Computed values

Task: estimate the WC result for SrCa2Te3 (P-3m1).
Answer: E_f -1.68 eV atom⁻¹

Q: What does rev-vdW-DF2 give for SrMg4Ge3 (P4/mmm)?
A: The near-Fermi-level density of states (DOS, window half-width ≈ 0.2 eV) is 0.188 states/eV per atom.

Q: What does GGA-PBEsol give for YbPt (Pm3̄m) (-1.2% isotropic strain within the (111) plane) (remark: 4f levels left out)?
A: The calculated VBM–CBM gap is 0.00 eV.

Task: estimate the HSE result for Ba₄PTe₂Br (I4/mmm).
Answer: calculated VBM–CBM gap 1.56 eV

Q: What does HSE give for Pd2Li13 (P-1)?
A: The calculated VBM–CBM gap is 0.00 eV.

Task: estimate the HSE result for GaAlAs₂ (P3m1) (at the lattice parameters of GaAlP₂).
Answer: average nearest-neighbour interatomic distance 2.367 Å and average nearest-neighbor distance at the 4-coordinate As site 2.369 Å

Task: estimate the GGA-PBEsol result for SrCa₂Sn₄ (Immm).
Answer: atomic volume 30.5 Å³ per atom

Q: What does r²SCAN give for RuCu₃Ga₅ (I4̄m2) (at 5 GPa) (remark: doubtful)?
A: The near-Fermi-level density of states (DOS, window half-width ≈ 0.2 eV) is 0.401 states/eV per atom.